DFT results

- GeSiCS, sheet: rev-vdW-DF2 average in-plane Young's modulus of the sheet 88.73 N/m
- cubic tantalum carbide, +1.5% [111] uniaxial strain, lateral dimensions fixed: DFT (PBE) D(EF) 0.326 states/eV per atom, Fermi-surface average of vF 9.467 10⁵ m/s, uniaxial stress (+ tensile, − compressive) 7.973 GPa
- Sr2CaSn3O9 (strontium calcium tin oxide) (P4/mmm), under 4.5 GPa: DFT (PBE) calculated Eg^dir 1.797 eV
- intermetallic CoAg (P-6m2), -3.6% [1-100] uniaxial strain, lateral dimensions fixed: DFT (PBEsol) average DOS within approximately ±0.2 eV of the Fermi level 1.149 states/eV per atom, Fermi-surface average of vF 2.983 10⁵ m/s, electron spin polarization in an energy window around EF -74.94 %, highest spin moment of any atom 1.729 μ_B, uniaxial stress (+ tensile, − compressive) -10.06 GPa
- Fe2 Na3 O6 Sb1 (C2/m): PBE+U ΔEf -1.88 eV atom⁻¹
- cinnabar-type cadmium telluride (P3121), (0001) biaxial strain, ε = -0.75%: r2SCAN0 (remark: doubtful: the step to a band edge, which was taken from another method's bands, may not hold here) calculated VBM–CBM gap 1.78 eV; vs lab value: unstrained CdTe (zincblende, F-43m): band gap 1.49 eV (298 K, direct)
- zinc chromite (I41/amd): DFT (r2SCAN) transverse sound velocity vt of the polycrystalline aggregate 3.794 km s⁻¹, Debye temperature from elastic wave velocities 582.6 K
- CrBiMoSb3 (chromium bismuth molybdenum antimonide) (Pm), +2.4% [100] uniaxial strain, lateral dimensions fixed: PW91 net spin moment 0.80 μB/atom